DFT results

| Crystal | Space group | System | Functional | Result |
|---|---|---|---|---|
| tetragonal MgCrC2O6 | #140 | - | r²SCAN+U+rVV10 | density 2.99 g/cm³; energy above competing phases 227 meV/atom |
| cubic Sn3AlMn8Nb4 | #221 | - | r²SCAN+rVV10 | density 7.72 g/cm³; energy above competing phases 0 meV/atom; cohesive energy 4.48 eV/atom; states at Fermi level 0.48 per eV per atom |
| triclinic GeSi2O2 | #1 | - | DFT (r2SCAN) | density 3.23 g/cm³; energy above competing phases 65 meV/atom; cohesive energy 5.53 eV/atom |
| Au4S | Pm | no spin | r²SCAN+rVV10 | density 13.61 g/cm³; cohesive energy 3.60 eV/atom; states at Fermi level 0.237 per eV per atom |
| orthorhombic AuNiB | #63 | - | DFT (r2SCAN) | density 13.26 g/cm³; energy above competing phases 7 meV/atom; cohesive energy 4.91 eV/atom; states at Fermi level 0.27 per eV per atom |
| BaBi2O5 | Cmcm | - | DFT (r2SCAN) | density 7.46 g/cm³; energy above competing phases 79 meV/atom; cohesive energy 4.19 eV/atom; states at Fermi level 0.06 per eV per atom |
| orthorhombic CoNiCsF6 | #74 | - | r²SCAN+U | density 4.45 g/cm³ |
| monoclinic MoSi3 | #11 | - | DFT (r2SCAN) | density 4.98 g/cm³; energy above competing phases 115 meV/atom; cohesive energy 5.15 eV/atom; states at Fermi level 0.20 per eV per atom |